{"formula": "monoclinic ZrO2", "sg": "P21/c", "case": "C on O's site next to Si on Zr's site", "xc": "PBE0", "remark": "the host may rearrange around C_O–Si_Zr(+6); C_O–Si_Zr(+6) may not be converged; C_O(+6) may not be converged", "binding energy (positive if they attract) (C_O(+6) + Si_Zr(0) → C_O–Si_Zr(+6)) [eV]": 2.05}
{"formula": "ZrSiO4", "sg": "I41/amd", "case": "N on O's site next to Y on Zr's site", "xc": "DFT (r2SCAN)", "remark": "the host may rearrange around N_O–Y_Zr(+1)", "binding energy (positive if they attract) (N_O(+2) + Y_Zr(-1) → N_O–Y_Zr(+1)) [eV]": 0.72}
{"formula": "hafnium silicate", "sg": "I41/amd, No. 141", "case": "vacancy-Y pair (Va(O)–Y(Hf))", "xc": "hybrid DFT (HSE06)", "binding energy (positive if they attract) (Fermi level at the valence band's top) [eV]": 0.67, "binding energy (positive if they attract) (Fermi level at mid-gap) [eV]": 0.41, "binding energy (positive if they attract) (between neutral defects) [eV]": 3.45}
{"formula": "HfO2", "sg": "Pca21", "case": "Si on Hf's site next to Ta on Hf's site", "xc": "hybrid DFT (HSE06)", "binding energy (positive if they attract) (Si_Hf(+1) + Ta_Hf(+1) → Si_Hf–Ta_Hf(+2)) [eV]": 0.20, "binding energy (positive if they attract) (Si_Hf(0) + Ta_Hf(+1) → Si_Hf–Ta_Hf(+1)) [eV]": 0.35, "binding energy (positive if they attract) (Si_Hf(-1) + Ta_Hf(0) → Si_Hf–Ta_Hf(-1)) [eV]": 0.33, "binding energy (positive if they attract) (Si_Hf(-2) + Ta_Hf(0) → Si_Hf–Ta_Hf(-2)) [eV]": 0.24}
{"formula": "IGZO", "sg": "P2/m, No. 10", "case": "vacancy-Sn pair (Va(Ga)–Sn(Ga)), ordered arrangement of the alloy atoms", "xc": "hybrid DFT (HSE06)", "remark": "the host may rearrange around v_Ga(0); v_Ga can rearrange into a lower defect", "binding energy (positive if they attract) (Fermi level at mid-gap) [eV]": 0.97, "binding energy (positive if they attract) (between neutral defects) [eV]": 1.84}
{"formula": "HfZrO4", "sg": "Pc", "case": "La on Hf's site next to Si on Hf's site, an ordered alloy", "xc": "PBE0", "remark": "the host may rearrange around La_Hf–Si_Hf(+2); the host may rearrange around La_Hf(+1)", "binding energy (positive if they attract) (La_Hf(+1) + Si_Hf(+1) → La_Hf–Si_Hf(+2)) [eV]": 0.42}
{"formula": "β-silicon nitride", "case": "vacancy-Hf pair (Va(N)–Hf(Si))", "xc": "PBE0", "binding energy (positive if they attract) (Hf_Si(0) + v_N(+3) → Hf_Si–v_N(+3)) [eV]": 1.00, "binding energy (positive if they attract) (Hf_Si(0) + v_N(+1) → Hf_Si–v_N(+1)) [eV]": 1.57, "binding energy (positive if they attract) (Hf_Si(0) + v_N(0) → Hf_Si–v_N(0)) [eV]": 2.28, "binding energy (positive if they attract) (Hf_Si(0) + v_N(-1) → Hf_Si–v_N(-1)) [eV]": 2.34, "binding energy (positive if they attract) (Hf_Si(-1) + v_N(-1) → Hf_Si–v_N(-2)) [eV]": 2.26, "binding energy (positive if they attract) (Hf_Si(-1) + v_N(-2) → Hf_Si–v_N(-3)) [eV]": 1.81}
{"formula": "2H-WS2", "sg": "P63/mmc", "case": "C on S's site next to N on S's site", "xc": "hybrid DFT (HSE06)", "binding energy (positive if they attract) (Fermi level at the valence band's top) [eV]": 0.34, "binding energy (positive if they attract) (Fermi level at mid-gap) [eV]": 0.33, "binding energy (positive if they attract) (between neutral defects) [eV]": 0.34}
{"formula": "c-indium oxide", "case": "Hf-C pair (Hf(In)–C(O))", "xc": "hybrid DFT (HSE06)", "binding energy (positive if they attract) (Fermi level at the conduction band's bottom) [eV]": -0.28, "binding energy (positive if they attract) (between neutral defects) [eV]": -0.28}
{"formula": "α-Al2O3", "sg": "R-3c", "case": "F on O's site next to interstitial H", "xc": "hybrid DFT (HSE06)", "remark": "a lower state of F_O–H_i(+3) may be missing", "binding energy (positive if they attract) (Fermi level at the valence band's top) [eV]": -0.01}
{"formula": "4H-silicon carbide", "sg": "P63mc, No. 186", "case": "C-Cl pair (C(i)–Cl(C))", "xc": "hybrid DFT (HSE06)", "remark": "Cl_C–C_i(0) has rearranged away from the named sites", "binding energy (positive if they attract) (between neutral defects) [eV]": 3.95}
{"formula": "wurtzite GaN", "sg": "P63mc", "case": "As on N's site next to Sn on Ga's site", "xc": "hybrid DFT (HSE06)", "binding energy (positive if they attract) (As_N(0) + Sn_Ga(+1) → As_N–Sn_Ga(+1)) [eV]": -0.13}
{"formula": "alpha-quartz SiO2", "sg": "P3221", "case": "interstitial H next to interstitial H", "xc": "hybrid DFT (HSE06)", "binding energy (positive if they attract) (Fermi level at mid-gap) [eV]": 1.24, "binding energy (positive if they attract) (between neutral defects) [eV]": 4.60}
{"formula": "c-silicon", "case": "Sn-As pair (Sn(Si)–As(Si))", "xc": "DFT (r2SCAN)", "binding energy (positive if they attract) (As_Si(+1) + Sn_Si(0) → As_Si–Sn_Si(+1)) [eV]": 0.14}
{"formula": "wurtzite aluminum nitride", "case": "Y-Li pair (Y(Al)–Li(Al))", "xc": "PBE0", "binding energy (positive if they attract) (Li_Al(-1) + Y_Al(0) → Li_Al–Y_Al(-1)) [eV]": 0.29, "binding energy (positive if they attract) (Li_Al(-2) + Y_Al(0) → Li_Al–Y_Al(-2)) [eV]": 0.18}
{"formula": "tetragonal rutile tin dioxide", "case": "Zn-Sb pair (Zn(Sn)–Sb(Sn))", "xc": "hybrid DFT (HSE06)", "binding energy (positive if they attract) (Sb_Sn(+1) + Zn_Sn(+1) → Sb_Sn–Zn_Sn(+2)) [eV]": -0.21, "binding energy (positive if they attract) (Sb_Sn(+1) + Zn_Sn(0) → Sb_Sn–Zn_Sn(+1)) [eV]": 0.22, "binding energy (positive if they attract) (Sb_Sn(+1) + Zn_Sn(-1) → Sb_Sn–Zn_Sn(0)) [eV]": 0.73, "binding energy (positive if they attract) (Sb_Sn(+1) + Zn_Sn(-2) → Sb_Sn–Zn_Sn(-1)) [eV]": 1.01}
{"formula": "monoclinic gallium oxide", "case": "N-Be pair (N(O)–Be(Ga))", "xc": "PBE0", "remark": "Be_Ga–N_O(+4) has rearranged away from the named sites; Be_Ga–N_O(+4) may not be converged; the host may rearrange around Be_Ga–N_O(+4)", "binding energy (positive if they attract) (Be_Ga(0) + N_O(+4) → Be_Ga–N_O(+4)) [eV]": 2.35}
{"formula": "argutite (germanium dioxide)", "case": "F-Al pair (F(O)–Al(Ge))", "xc": "PBE0", "binding energy (positive if they attract) (Al_Ge(-1) + F_O(+1) → Al_Ge–F_O(0)) [eV]": 0.69}
{"formula": "zinc-blende ZnSe", "case": "vacancy-Al pair (Va(Zn)–Al(Zn))", "xc": "hybrid DFT (HSE06)", "remark": "the host may rearrange around Al_Zn–v_Zn(+1); the host may rearrange around v_Zn(+1)", "binding energy (positive if they attract) (Fermi level at the valence band's top) [eV]": 0.23}
{"formula": "A-lanthanum oxide", "case": "vacancy-Al pair (Va(O)–Al(La))", "xc": "hybrid DFT (HSE06)", "binding energy (positive if they attract) (Al_La(0) + v_O(+2) → Al_La–v_O(+2)) [eV]": 0.46, "binding energy (positive if they attract) (Al_La(0) + v_O(+1) → Al_La–v_O(+1)) [eV]": 0.32, "binding energy (positive if they attract) (Al_La(0) + v_O(0) → Al_La–v_O(0)) [eV]": 0.07, "binding energy (positive if they attract) (Al_La(-1) + v_O(0) → Al_La–v_O(-1)) [eV]": 0.13}
{"formula": "zinc-blende GaAs", "sg": "F-43m", "case": "In on Ga's site next to Sn on Ga's site", "xc": "hybrid DFT (HSE06)", "binding energy (positive if they attract) (In_Ga(0) + Sn_Ga(+1) → In_Ga–Sn_Ga(+1)) [eV]": -0.01}